a fit to the RPA's screening (on r2SCAN's bands) run on olivine-type Ca2SiSe4 finished: range-separation parameter = 1.18 Å⁻¹
a fit to the RPA's screening (on r2SCAN's bands) run on carbon dioxide (#64) finished: range-separation parameter = 1.43 Å⁻¹